In₃Cr₂NiO₆ (No. 12)
functional: PBEsol
remark: not the ground state
volume: 12.3 Å3/atom

ordered Mg₀.₅Hg₀.₂₅Zn₀.₂₅S (No. 156), at 4 GPa
functional: OFR2
volume: 21.1 Å3/atom

Sn₃SeS (No. 63)
functional: PBEsol
volume: 25.2 Å3/atom

TiAu₂Sn (No. 123)
functional: PET-OMAD-S (machine-learned potential)
volume: 17.8 Å3/atom

ordered Zr₁.₅Hf₀.₅Cu (No. 123)
functional: HSE06
volume: 19.3 Å3/atom

YPd₅Sb (No. 123)
functional: PBEsol
volume: 17.6 Å3/atom

ordered InP₀.₂₅As₀.₇₅ (No. 38)
functional: PET-OMat-S (machine-learned potential)
volume: 28.8 Å3/atom

Mg₃NP (No. 221)
functional: rSCAN
volume: 14.3 Å3/atom

AuPbSb (No. 216)
functional: r2SCAN
volume: 27.5 Å3/atom

ordered In₀.₆Al₀.₄As (No. 160)
functional: SCAN+rVV10
volume: 25.8 Å3/atom

ScYO4 (Cm)
functional: OFR2
volume: 11.6 Å3/atom

B₂NP (No. 156), +1% biaxial strain in the (10-10) plane
functional: optB88-vdW
volume: 9.2 Å3/atom

BiGa₂Al₃As₆ (No. 156)
functional: SOGGA
volume: 24.4 Å3/atom

CsBe₄P₃ (No. 123), +1% uniaxial strain along [100]
functional: GAM
volume: 17.0 Å3/atom

ordered Si₀.₅Ge₀.₅ (No. 69)
functional: PET-OMAD-S (machine-learned potential)
volume: 22.5 Å3/atom

Rb₂BaThSe₄ (No. 10)
functional: PBEsol
volume: 34.5 Å3/atom